Computed values

At the r2SCAN+rVV10 level, GaS (0001) on a MgO (100) substrate shows an interfacial work of separation of 0.361 J/m², a shortest interfacial contact distance of 3.01 Å and an interface dipole of -0.146 eV.

At the r2SCAN+rVV10 level, cubic GeTe (110) on a Ge3N4 (10-10) substrate shows an interfacial work of separation of 1.73 J/m² and a shortest interfacial contact distance of 1.86 Å.

According to r2SCAN+rVV10, HfGe2 (010) on a WO3 (001) substrate (remark: this method failed a lab check: work of separation) has an interfacial work of separation of 1.78 J/m².

According to r2SCAN+rVV10, ScAl3 (110) on a FeCo (110) substrate has an interfacial work of separation of 3.88 J/m², a shortest interfacial contact distance of 2.39 Å and a ΔΦ (film relative to the substrate) of -0.916 eV.

At the r2SCAN+rVV10 level, CoAl (111) on a Ta3AlC2 (0001) substrate shows an interfacial work of separation of 5.25 J/m², a shortest interfacial contact distance of 2.31 Å and a ΔΦ (film relative to the substrate) of -0.577 eV.

At the r2SCAN+rVV10 level, HoTl (110) on a monoclinic HfZrO4 (001) [ferroelectric hafnia (100)] substrate, fit 4 (remark: this method failed a lab check: work of separation) shows an interfacial work of separation of 2.03 J/m².

At the r2SCAN+rVV10 level, P63/mmc Re(10-10) on P-1 Te3SeO8(001) (remark: this method failed a lab check: work of separation) shows an interfacial work of separation of 2.69 J/m².

According to r2SCAN+rVV10, AlInN2 (100) [wurtzite (11-20)] on a CuGaS2 (101) substrate has an interfacial work of separation of 1.18 J/m², a shortest interfacial contact distance of 1.95 Å and an interface dipole of -0.425 eV.

According to r2SCAN+rVV10, HfTe3 (001) on a Mo2N (001) substrate has an interfacial work of separation of 1.65 J/m², a shortest interfacial contact distance of 2.79 Å and a ΔΦ (film relative to the substrate) of 1.09 eV.

At the r2SCAN+rVV10 level, Re (10-11) on a Cu3Al (001) substrate shows an interfacial work of separation of 4.34 J/m², a shortest interfacial contact distance of 2.49 Å and a ΔΦ (film relative to the substrate) of 0.622 eV.

At the r2SCAN+rVV10 level, Pm-3m PrMg(110) on P4mm PbTiO3(100) (remark: this method failed a lab check: work of separation) shows an interfacial work of separation of 2.25 J/m².

According to r2SCAN+rVV10, K2HgO2 (001) on a GaSe (0001) (P63/mmc) substrate has an interfacial work of separation of 0.202 J/m², a shortest interfacial contact distance of 3.39 Å and an interface dipole of -0.783 eV.